Calculated properties

tetragonal Sc$_3$Ni$_2$Ag (space group P4/mmm), on the lattice of Sc3Pd2Ag / PBEsol / bulk modulus B: 72 GPa
hexagonal Ti$_4$InCN$_2$ (space group P$\bar{6}$m2) / MACE-MPA-0 (machine-learned potential) / bulk modulus B: 204 GPa
cubic Zn$_3$PbTe$_4$ (space group Pm$\bar{3}$m) / MACE-MPA-0 (machine-learned potential) / bulk modulus B: 44 GPa
Fe4CoPb2 (space group R-3m) / MACE-MPA-0 (machine-learned potential) / bulk modulus B: 112 GPa
rhombohedral SnGe$_3$Si$_6$ (space group R3m) / MACE-MPA-0 (machine-learned potential) / bulk modulus B: 74 GPa
tetragonal Hf$_3$Cu (space group P4/mmm) / HSE06 / bulk modulus B: 113 GPa
CdNbF6 (space group Fm-3m) / PET-MAD-S 1.6 (machine-learned potential) / bulk modulus B: 67 GPa
hexagonal Hf$_6$RhPb$_2$ (space group P$\bar{6}$2m) / SevenNet-0 (machine-learned potential) / bulk modulus B: 107 GPa